Simulation summary

Crystal	Symmetry	Case	Method	E<sub>vac</sub> − E<sub>CBM</sub> [eV]
rhombohedral RbTlI<sub>2</sub>	R3m	(11-20) surface plane, 14.7-Å-thick slab	TASK	0.58
Ga4AlP3Sb2	Cm	(010) surface, 8.1 Å film	GGA-PBEsol	4.16
WAlN2	P3m1	(11-20) surface, 6.0 Å film	GGA-PBEsol	3.87
Na2CN2	C2/m	(010) surface, 19.8 Å film	DFT-LDA	1.93
Sc2CS	P63/mmc	(11-20) surface, 3.4 Å film	r²SCAN+rVV10	2.71
monoclinic ZrS<sub>3</sub>	P2<sub>1</sub>/m	2D sheet, 2-layer slab	r²SCAN+D3(BJ)-ATM	4.80
monoclinic TaIrO<sub>4</sub>	C2/m	(100) surface plane, 11.9-Å-thick slab	r²SCAN+D3(BJ)-ATM	5.36
arsenopyrite-type FeAsSe	-	(010) surface plane, 11.6-Å-thick slab	HSE06 hybrid DFT	4.40
monoclinic InAl<sub>2</sub>P<sub>3</sub>	Cc	(010) surface plane, 17.8-Å-thick slab	GGA-PBEsol	4.37
tetragonal LaBiO<sub>2</sub>Te	I4mm	(100) surface plane, 6.1-Å-thick slab	r2SCAN meta-GGA	4.20
InBiS	-	sheet	mBEEF	3.60
HgTeSe2	C2/m	sheet, 1 layer	HSE06+D3	3.64
monoclinic Sc<sub>3</sub>NO<sub>3</sub>	P2<sub>1</sub>/m	(010) surface plane, 7.8-Å-thick slab	r2SCAN meta-GGA	2.79
tetragonal YInV<sub>2</sub>O<sub>8</sub>	I-4m2	(100) surface plane, 10.5-Å-thick slab	r2SCAN meta-GGA	4.66
MgLa2VO6	R-3	(11-20) surface, 5.5 Å film	HSE06 hybrid DFT	1.90
rhombohedral K<sub>2</sub>AgNiBr<sub>6</sub>	R-3	(10-10) surface plane, 6.3-Å-thick slab	DFT-LDA	6.06